1. BaZrPd2Sb2 (P-3m1), (11-20) surface, 4.6 Å film: DFT-r2SCAN calculated bandgap 0.48 eV
2. Cu5In (P-62m), (10-10) surface, 11.9 Å film: DFT-PBEsol calculated bandgap 0.00 eV
3. CuTaGe (Pnma, no. 62), (001) face, 3.7 Å thick film: DFT-r2SCAN calculated bandgap 0.00 eV
4. RuCs4O4 (I4/m, no. 87), (100) face, 4.3 Å thick film: HISS (remark: not the ground state) calculated bandgap 2.09 eV
5. In6Al2Pd2Ce (C2/m, no. 12): DFT-HSE06 calculated bandgap 0.00 eV
6. Cd2Ag3CuGe2Te8 (C2, no. 5): DFT-PBEsol calculated bandgap 0.00 eV
7. Y3ScGe8 (C222): HISS calculated bandgap 0.00 eV
8. Zr2PdGa (P4/mmm): DFT-HSE06 calculated bandgap 0.00 eV